Computed values

## monoclinic SrB5C2N2H3 [Cm, No. 8], Be(B)
derived from HSE06, and from the study of a defect (r²SCAN, against HSE06's band edges) results
distance of the dopant's acceptor level from the nearer band edge: 1.15 eV

## triclinic Sc3Ta2S10 [P-1, No. 2], no spin
r²SCAN+D4 results
volume: 21.5 Å³ per atom

## monoclinic La2HgTiO6 [P21/c, No. 14]
r²SCAN results
shear modulus: 36 GPa
Young's modulus: 100 GPa

## monoclinic InGa2Te3 [C2/m, No. 12]
r²SCAN+rVV10 results
volume: 34.0 Å³ per atom

## Si4O7Te [P-62c]
r²SCAN results
volume: 20.4 Å³ per atom

## Lu2Hf2O7 [Cm]
HSE06 results
volume: 12.4 Å³ per atom

## orthorhombic BaAg2TiS4 [I222, No. 23]
r²SCAN results
net magnetic moment: 0.00 μB per atom

## cubic Zn4In6Se13 [I-43m, No. 217]
r²SCAN results
density: 4.66 g/cm³
energy above competing phases: 215 meV/atom
cohesive energy: 2.86 eV/atom

## hexagonal BaTiO3 (barium titanate) [P63/mmc, No. 194], (11-22) face
r²SCAN results
surface energy: 1.01 J/m²

## rhombohedral CaPbO3 (calcium metaplumbate) [R3c, No. 161]
HSE06 results
theoretical least direct gap: 1.86 eV
theoretical band gap with spin-orbit coupling: 1.85 eV
density: 7.00 g/cm³
energy above competing phases: 31 meV/atom

## tetragonal MgZn2F6 (100) [P42/mnm, No. 136]
r²SCAN results
surface energy: 0.72 J/m²

## hexagonal TiNi3 [P63/mmc, No. 194]
r²SCAN results
net magnetic moment: 0.00 μB per atom